Simulation summary

Task: estimate the GGA-PBEsol result for Zr6Hf3N (010) (Cmc21, #36) (8.4-Å-thick slab).
Answer: surface energy 1.89 J/m2

Q: What does r2SCAN meta-GGA give for Na3Ba3As2Bi (10-10) (P-62m, #189) (14.2-Å-thick slab)?
A: The surface energy is 0.55 J/m2.

Task: estimate the HSE06 hybrid DFT result for a Cu atom occupying a Mg lattice site in AgMgCl3 (P-31m, #162) (sublattice concentration 1/6) (remark: doubtful: it includes the strain energy of another functional's geometry).
Answer: substitution energy 4.14 eV

Task: estimate the HISS result for ZnAg4Sc5 (110) (P4/mmm, #123) (9.5-Å-thick slab) (remark: doubtful: it includes the strain energy of another functional's geometry).
Answer: surface energy 1.32 J/m2

Task: estimate the GGA-PBEsol result for the (010) surface of Co3NiCu3 (Imm2) (5.2 Å film).
Answer: mean distance to the nearest neighbour 2.413 Å, distance between the film's outermost nuclei 3.532 Å and shortest distance between two atoms 2.318 Å

Task: estimate the GGA-PBEsol result for a Br atom occupying a Se lattice site in Sc5PSe4 (I4/m, #87) (sublattice concentration 1/12).
Answer: density of states within about 0.4 eV of the Fermi level 0.517 states/eV per atom

Q: What does HSE03 give for Bi2AcLi2Rb (11-20) (P-3m1, #164) (9.8-Å-thick slab)?
A: The ionization energy is 3.50 eV.

Task: estimate the PET-OMat-S (machine-learned potential) result for neutral antisite Ni on the Ru sublattice in RuNiLaGe2 (I-4m2, #119) (25-atom cell, μi = μi(pure element)).
Answer: formation energy -0.09 eV